First-principles data

With vdW-DF-cx, we obtain for VTaN2 (Amm2) a density of states N(E) averaged over approximately EF ± 0.4 eV of 0.148 states/eV per atom. Calculations on Co6HfGe6 (P6/mmm) with GGA-PBE yield a density of states N(E) averaged over approximately EF ± 0.4 eV of 0.737 states/eV per atom. Calculations on PtRuRe2Si2 (Pmn21) (+0.8% biaxial strain in the (010) plane) with GGA-PBEsol yield a density of states N(E) averaged over approximately EF ± 0.4 eV of 0.574 states/eV per atom. With LDA, we obtain for Ta2WMoS8 (Cm) (+3% shear strain between [010] and [100]) a density of states N(E) averaged over approximately EF ± 0.4 eV of 0.413 states/eV per atom, an energy difference ΔE with respect to the unstrained lattice of 0.977 meV per atom and a τ of 0.577 GPa.